Simulation summary

| Compound | Theory | Remark | Result |
|---|---|---|---|
| cubic TiN(100) with a perovskite Ti3AlN(100) overlayer | r²SCAN+rVV10 | - | work of separation 4.06 J/m²; shortest distance across 2.01 Å; contact potential 1.06 eV |
| tetragonal KN3(112) with a hexagonal VB2(10-11) overlayer | r²SCAN+rVV10 | this method failed a lab check: work of separation | work of separation 0.52 J/m² |
| orthorhombic BaSiN2(010) with a monoclinic MoO2(10-1) overlayer | r²SCAN+rVV10 | this method failed a lab check: work of separation | work of separation 0.91 J/m² |
| orthorhombic Co2Si(100) with a cubic LaTe(100) overlayer | r²SCAN+rVV10 | - | work of separation 2.63 J/m²; shortest distance across 2.10 Å; contact potential -1.18 eV |
| Cmc21 K2Se3(100) on P21/c Ba2TiO4(10-1) | r²SCAN+rVV10 | - | work of separation 0.79 J/m²; shortest distance across 2.64 Å; interface dipole 1.50 eV |
| monoclinic PbTi3O7(100) with a tetragonal Ba3SiO5(112) overlayer | r²SCAN+rVV10 | - | work of separation 0.89 J/m²; shortest distance across 2.19 Å; interface dipole -1.81 eV |
| orthorhombic LaCrO3(100) with a cubic LaCd(110) overlayer | r²SCAN+rVV10 | this method failed a lab check: work of separation | work of separation 2.48 J/m² |
| ruthenium diboride-structured OsB2(210) with a Sn(100) overlayer | r²SCAN+rVV10 | - | work of separation 1.72 J/m²; contact angle 0 degrees; spacing 1.59 Å |
| rutile-structured SnO2(100) with a Ni(001) overlayer | r²SCAN+rVV10 | this method failed a lab check: a work of adhesion's change between two substrates | work of separation 2.13 J/m²; work of adhesion (at most twice the metal's surface energy) 2.13 J/m²; contact angle 106 degrees |
| tetragonal PbTiO3(100) with an orthorhombic PbBi2S4(001) overlayer | r²SCAN+rVV10 | - | work of separation 0.93 J/m²; shortest distance across 2.45 Å; interface dipole 0.57 eV |
| fluorite-structured NiSi2(111) with an Ag(111) overlayer | r²SCAN+rVV10 | - | work of separation 2.03 J/m²; work of adhesion (at most twice the metal's surface energy) 2.03 J/m²; contact angle 50 degrees; spacing 2.12 Å |
| orthorhombic Sn2S3(001) with an orthorhombic Si2CN4(100) overlayer | r²SCAN+rVV10 | - | work of separation 0.48 J/m²; shortest distance across 2.20 Å; interface dipole -0.17 eV |
| tetragonal SrO2(001) with a tetragonal PdHg(101) overlayer | r²SCAN+rVV10 | this method failed a lab check: work of separation | work of separation 0.60 J/m² |
| hexagonal Si3N4(10-10) with a tetragonal CuAlS2(101) overlayer | r²SCAN+rVV10 | - | work of separation 1.46 J/m²; shortest distance across 1.72 Å; interface dipole -0.06 eV |
| monoclinic Y2SiO5(10-1) with a cubic Mo3Ge(111) overlayer | r²SCAN+rVV10 | this method failed a lab check: work of separation | work of separation 1.88 J/m² |
| P63mc GaN(11-20) on F-43m GaP(100) | r²SCAN+rVV10 | - | work of separation 1.76 J/m²; shortest distance across 1.93 Å; interface dipole 0.50 eV |